Within HSE, Sc substituting for Ba in BaCaO2 in Pnma (1 in 8) is found to have a calculated widest gap near the Fermi level of 3.539 eV, a calculated gap between filled and empty levels of 0.527 eV, a net spin moment of the cell of 1 μB and a largest spin moment on one atom of 0.062 μB.
Arsenic replacing tin (site 1 of 2) in Sn3Si5 (tin silicide) in I-42m, tetragonal (1 of 15 replaced) was studied in HSE, where its calculated widest gap near the Fermi level equals 1.019 eV and its calculated gap between filled and empty levels equals 0.000 eV.
ZnN6 (zinc nitride) in C2, monoclinic was studied in RS-DDH, where its calculated widest gap near the Fermi level equals 6.439 eV and its calculated gap between filled and empty levels equals 6.439 eV.
Within GW (G0W0 from r2SCAN), CaGa2As2 (calcium gallium arsenide) in P63/mmc, hexagonal is found to have a calculated widest gap near the Fermi level of 0.521 eV and a calculated gap between filled and empty levels of 0.521 eV.